Calculated properties

Calculations on Ga on Si's site next to interstitial Cu in alpha-quartz SiO2 (P3221) (charge +1, spin 1/2, about C1 symmetry, nucleus: Cu with 4 O at 1.85 to 2.37 Å, part of the defect and with the most spin) with r2SCAN on HSE06 geometries (remark: transition-metal guests' couplings missed their lab check; the orbital term is left out, and may be large) yield a ⁶³Cu anisotropic hyperfine constant b (A∥ = a + 2b) of -239 MHz.
Calculations on thermal atomic layer deposition of TaSi2 from Ta(CH3O)5 followed by SiH2Cl2 on the Si-terminated TaSi2(10-12) surface (doses: 10 Pa for 2 s then 100 Pa for 10 s, with 5 s purges) with a mean-field microkinetic model on r2SCAN+rVV10//rev-vdW-DF2 (worse than guessing on published processes) (remark: this model missed its lab check; growth from the precursor alone may be false; the model has no sink for the precursor's carbon, so any that stays limits growth; some by-products' volatility is assumed; saturation is unsure, as dense layers rebuild the surface; no growth of TaSi2, with solid SiO2 favoured; that may be false, as this functional puts deposition too far uphill; not yet steady) yield a net Si GPC at 400 °C of 0.021 atoms/nm² and a net Ta GPC at 400 °C of 0.011 atoms/nm².
Calculations on a 5-atom Sb cluster on bare Si(100), with buckled dimers (p(2×2)) (unreacted with the surface) with r2SCAN+rVV10 (remark: this method missed its lab check) yield an energy difference between heaped or upright and flat-lying structures (former minus latter) of 0.63 eV.
With HISS, we obtain for substitutional W (WC) in cubic diamond (C) (net spin moment: 0 μB for charge -2, 1 μB for charge -3) (remark: an unsure charge correction) a total mass-weighted distortion ΔQ (-2/-3) of 1.90 amu^½ Å and a max. atomic displacement, -2/-3 of 0.13 Å.